First-principles data

[r2SCAN molecular dynamics] Si₀.₅Ge₀.₅(100)(2×1) with one H at each end of every dimer, after taking up 2.4 × 10¹⁴ HCl/cm², recoil ejection of GeH2 from the surface, GeH₂ with 2 Ge-Ge bonds to the surface given 5.174 eV of translational energy straight out along the normal, its Ge starting 3.11 Å under the highest atom, single run in a 1.22 nm² cell at 0 K: force pulling the GeH₂ fragment back toward the surface at 16.19 fs = 2.87 eV/Å, force pulling the GeH₂ fragment back toward the surface at 31.59 fs = 3.23 eV/Å, force pulling the GeH₂ fragment back toward the surface at 53.59 fs = 2.78 eV/Å, force pulling the GeH₂ fragment back toward the surface at 91.53 fs = 0.97 eV/Å, force pulling the GeH₂ fragment back toward the surface at 146.98 fs = -0.24 eV/Å, force pulling the GeH₂ fragment back toward the surface at 196.54 fs = 0.14 eV/Å